Computed values

1. amorphous SiO<sub>2</sub> after drying, with exposed, strained Si and a free OH coverage of 1.4 per nm², reaction MoCl5 → MoCl4* + Cl* at a full inhibitor layer of aniline (bound by aniline → C6H6N* + H*; 1.4 per nm²), 1.45 nm² cell, gas at 10 Pa: transition-state theory on HSE06-D3(BJ)//r²SCAN+rVV10 (remark: not checked against measurements; its electronic state is in doubt; one patch of a glass that a learned potential made; the slab has a lower form; with estimated vibrations) Arrhenius activation energy referenced to the adsorbed state at 400 °C 1.58 eV, log10 k<sub>fwd</sub> (k<sub>fwd</sub> in s⁻¹, adsorbed reactant) at 400 °C 1.4, base-10 logarithm of the reverse rate coefficient in s⁻¹ at 400 °C 1.8, log10(r<sub>fwd</sub> / s⁻¹) per site at 400 °C, reverse reaction neglected -4.8
2. amorphous Si<sub>3</sub>N<sub>4</sub> film surface with NH<sub>2</sub> and NH site densities of 4.3 and 4.3 nm⁻², respectively, reaction N-H* + RuCpEt(CO)2 → N-RuEt(CO)2* + CpH (RuCpEt(CO)2 = dicarbonyl(cyclopentadienyl)(ethyl)ruthenium) at a full inhibitor layer of acetylacetone (enol) (bound by Hacac + NH2* → C5H7O2* + NH3; 3.4 per nm²), less one molecule per cell,, 1.16 nm² cell, gas at 10 Pa: transition-state theory on r²SCAN+rVV10 (remark: not checked against measurements; an unconfirmed saddle; its edge-sharing tetrahedra may be unusually reactive; one patch of a glass that a learned potential made; the slab has a lower form; with estimated vibrations) Arrhenius activation energy referenced to the adsorbed state at 250 °C 2.40 eV, log10 of the prefactor of the reaction from the adsorbed state in s⁻¹ at 250 °C 12.3, log10 k<sub>fwd</sub> (k<sub>fwd</sub> in s⁻¹, adsorbed reactant) at 250 °C -10.8, base-10 logarithm of the reverse rate coefficient in s⁻¹ at 250 °C 10.1, log10 of the reaction probability at 250 °C -21.6
3. clean Ru(0001) surface, reaction Ru(chd)(CO)3 → C9H7O3Ru* + H* (by C-H scission; Ru(chd)(CO)3 = tricarbonyl(1,3-cyclohexadiene)ruthenium) at a full inhibitor layer of ethanol (bound by EtOH → C2H5O* + ½ H2; 5.7 per nm²), less one molecule per cell,, 1.57 nm² cell, gas at 10 Pa: transition-state theory on r²SCAN+rVV10 (remark: not checked against measurements; an unconfirmed saddle; the inhibitors move aside, over an unknown barrier; with estimated vibrations) Arrhenius activation energy referenced to the adsorbed state at 250 °C 0.46 eV, log10 of the prefactor of the reaction from the adsorbed state in s⁻¹ at 250 °C 10.2, log10 k<sub>fwd</sub> (k<sub>fwd</sub> in s⁻¹, adsorbed reactant) at 250 °C 5.8, base-10 logarithm of the reverse rate coefficient in s⁻¹ at 250 °C 3.7, log10 of the reaction probability at 250 °C -6.8
4. OH-terminated amorphous Al<sub>2</sub>O<sub>3</sub> (7.2 OH nm⁻²), reaction O-H* + MoOCl4 → O-MoOCl3* + HCl, 1.11 nm² cell, gas at 10 Pa: transition-state theory on rev-vdW-DF2//r²SCAN+rVV10 (remark: this method missed its lab check on sticking probabilities; includes a surface proton's move; one patch of a glass that a learned potential made; other bonds change too; the slab has a lower form) Arrhenius activation energy referenced to the adsorbed state at 250 °C 0.20 eV, log10 k<sub>fwd</sub> (k<sub>fwd</sub> in s⁻¹, adsorbed reactant) at 250 °C 11.3
5. bare W(110), reaction HfCl4 → HfCl3* + Cl* at a full inhibitor layer of benzotriazole (bound by benzotriazole → C6H5N3*; 2.0 per nm²), 1.48 nm² cell, gas at 10 Pa: transition-state theory on r²SCAN+rVV10 (remark: not checked against measurements; with estimated vibrations) Arrhenius activation energy referenced to the adsorbed state at 250 °C 0.30 eV, log10 of the prefactor of the reaction from the adsorbed state in s⁻¹ at 250 °C 13.1, log10 k<sub>fwd</sub> (k<sub>fwd</sub> in s⁻¹, adsorbed reactant) at 250 °C 10.2, base-10 logarithm of the reverse rate coefficient in s⁻¹ at 250 °C 5.0, log10(r<sub>fwd</sub> / s⁻¹) per site at 250 °C, reverse reaction neglected 4.1
6. amorphous HfO2 with 6.7 OH per nm², reaction O-H* + Hf(NMe2)4 → O-Hf(NMe2)3* + HNMe2 (Hf(NMe2)4 = tetrakis(dimethylamido)hafnium) at a full inhibitor layer of bis(dimethylamino)dimethylsilane (bound by SiMe2(NMe2)2 + H* → SiC4H12N* + C2H7N; 1.7 per nm²), 1.19 nm² cell, gas at 10 Pa: transition-state theory on r²SCAN+rVV10 (remark: not checked against measurements; from a constrained structure, not a true saddle; includes a rearrangement of the surface; one patch of a glass that a learned potential made; the top may be a constrained point on the way into the layer; with estimated vibrations) Arrhenius activation energy referenced to the adsorbed state at 250 °C 1.11 eV, log10 of the prefactor of the reaction from the adsorbed state in s⁻¹ at 250 °C 7.5, log10 k<sub>fwd</sub> (k<sub>fwd</sub> in s⁻¹, adsorbed reactant) at 250 °C -3.2, base-10 logarithm of the reverse rate coefficient in s⁻¹ at 250 °C 0.3, log10 of the reaction probability at 250 °C -14.6